Computed values

Substitutional Hf on the Al site next to substitutional Zn on the Al site (Hf_Al–Zn_Al) in aluminum nitride (AlN) (most stable geometry for each charge state) was studied in DD-r2SCAN (remark: not checked against measurements), where its relaxation volume in charge state 0 equals 11.4 Å^3, its slope of the defect formation energy versus biaxial strain in the (001) plane (tensile positive) for charge state 0 equals -292 meV/%, its dE_f/dε for uniaxial stress ∥ [100] (ε > 0 in tension, q = 0, min. over orientations) equals -105 meV/% and its maximum ∂E_form/∂ε over orientations, uniaxial tension along [100] with lateral relaxation, charge state 0 equals -102 meV/%.